- InGaZnO4 with an amorphous structure, O atom (bonded to 1 In, 1 Ga and 2 Zn; 2.70 Å from the defect) at interstitial H (charge -1; as a hydroxyl; nearest metals Ga at 2.7 Å, In at 2.8 Å, In at 2.8 Å, Zn at 2.9 Å and In at 2.9 Å): HSE06 on r²SCAN geometries (remark: such values missed their lab check; a learned potential made the glass; it may ionize in a larger cell; metals trap two of the electrons, and in HSE06 such forms are almost never as stable as charge +1) C_Q (e²qQ/h) of ¹⁷O -3.34 MHz
- amorphous ternary oxide containing indium and zinc in a mole ratio of 1 to 3, O atom (bonded to 1 In and 3 Zn; 3.58 Å from the defect) at interstitial H (charge +1; as a hydroxyl; nearest metals Zn at 2.4 Å, Zn at 2.4 Å, Zn at 2.4 Å, In at 2.5 Å and In at 2.7 Å): HSE06 on r²SCAN geometries (remark: such values missed their lab check; a learned potential made the glass; the sign means little, as η is near 1) C_Q (e²qQ/h) of ¹⁷O -2.56 MHz
- amorphous InGaZnO_x (In/Ga/Zn molar ratio 2/1/2), O atom (bonded to 1 Ga and 2 Zn; 4.00 Å from the defect) at an O vacancy (charge +2; the missing O was bonded to 3 In; nearest metals In at 2.2 Å, In at 2.9 Å, In at 3.0 Å, Zn at 3.1 Å and Ga at 3.6 Å): HSE06 on r²SCAN geometries (remark: such values missed their lab check; a learned potential made the glass) C_Q (e²qQ/h) of ¹⁷O 5.05 MHz
- amorphous In-Ga-Zn oxide (In:Ga:Zn = 1:3:2), O atom (bonded to 2 Ga and 1 Zn; 3.10 Å from the defect) at an O vacancy holding one H (charge +1; as H on metal; the missing O was bonded to 3 Ga; nearest metals Ga at 1.7 Å, Ga at 2.0 Å, Ga at 2.2 Å, Ga at 3.5 Å and Ga at 3.5 Å): r²SCAN (remark: such values missed their lab check; a learned potential made the glass) C_Q (e²qQ/h) of ¹⁷O 5.94 MHz, asymmetry parameter of the nuclear quadrupole interaction 0.70
- amorphous InGaZnO_x (In/Ga/Zn molar ratio 4/1/1), O atom (bonded to 3 In and 1 Zn at 2.06 to 2.48 Å), pristine, quenched model 4: r²SCAN with semicore states (remark: such values missed their lab check; a learned potential made the glass) C_Q (e²qQ/h) of ¹⁷O 4.10 MHz
- amorphous In-Zn oxide (In:Zn = 1:1), O atom (bonded to 2 In and 2 Zn; 3.31 Å from the defect) at an O vacancy (charge +2; the missing O was bonded to 1 In and 3 Zn; nearest metals Zn at 2.0 Å, Zn at 2.2 Å, Zn at 2.5 Å, In at 2.6 Å and Zn at 3.4 Å): LAK on r²SCAN geometries (remark: such values missed their lab check; a learned potential made the glass) C_Q (e²qQ/h) of ¹⁷O -2.37 MHz
- amorphous In-Ga-Zn oxide (In:Ga:Zn = 1:1:4), O atom (bonded to 1 In and 3 Zn at 1.97 to 2.12 Å), defect-free, quenched sample 3: HSE06 on r²SCAN geometries (remark: such values missed their lab check; a learned potential made the glass) C_Q (e²qQ/h) of ¹⁷O 2.27 MHz
- amorphous In-Ga-Zn oxide (In:Ga:Zn = 3:1:2), O atom (bonded to 1 In, 1 Ga and 1 Zn at 1.91 to 2.26 Å), defect-free, quenched sample 5: LAK on r²SCAN geometries (remark: such values missed their lab check; a learned potential made the glass) C_Q (e²qQ/h) of ¹⁷O 3.16 MHz
- amorphous InGaZnO_x (In/Ga/Zn molar ratio 2/1/1), O atom (bonded to 1 In, 1 Ga and 1 Zn; to 1 In, 1 Ga and 2 Zn without the defect; 1.82 Å from the defect) at an O vacancy (charge +2; the missing O was bonded to 2 In and 2 Zn; nearest metals Zn at 2.2 Å, Zn at 2.4 Å, In at 2.5 Å, In at 2.7 Å and Ga at 2.9 Å): HSE06 on r²SCAN geometries (remark: such values missed their lab check; a learned potential made the glass; includes a lasting rearrangement of the glass) C_Q (e²qQ/h) of ¹⁷O 5.09 MHz
- amorphous Ga2O3, O atom (bonded to 3 Ga at 1.87 to 1.93 Å) (the lower in coupling of 2 such), defect-free, quenched sample 1: LAK on r²SCAN geometries (remark: such values missed their lab check; a learned potential made the glass) C_Q (e²qQ/h) of ¹⁷O 5.39 MHz
- amorphous InGaZnO_x (In/Ga/Zn molar ratio 4/2/3), O atom (bonded to 1 In, 1 Ga and 2 Zn at 1.90 to 2.14 Å), pristine, quenched model 3: LAK on r²SCAN geometries (remark: such values missed their lab check; a learned potential made the glass) C_Q (e²qQ/h) of ¹⁷O 1.39 MHz
- amorphous In-Zn oxide (In:Zn = 1:5), O atom (bonded to 1 In and 2 Zn at 1.93 to 2.08 Å), defect-free, quenched sample 1: r²SCAN (remark: such values missed their lab check; a learned potential made the glass; the sign means little, as η is near 1) C_Q (e²qQ/h) of ¹⁷O 4.73 MHz, asymmetry parameter of the nuclear quadrupole interaction 1